Simulation summary

When carbon (Fd-3m, cubic) ([111] tensile test at a constant confining pressure of 4 GPa, other stresses relaxed, stress and strain measured from the hydrostatically compressed state) is calculated with r²SCAN, the spacing of the C-C neighbours stretched most by the load at 0% strain in tension is 1.536 Å, the spacing of the C-C neighbours stretched most by the load at 1% strain in tension is 1.551 Å, the spacing of the C-C neighbours stretched most by the load at 2.5% strain in tension is 1.575 Å, the spacing of the C-C neighbours stretched most by the load at 5% strain in tension is 1.617 Å, the spacing of the C-C neighbours stretched most by the load at 7.5% strain in tension is 1.664 Å and the spacing of the C-C neighbours stretched most by the load at 10% strain in tension is 1.718 Å.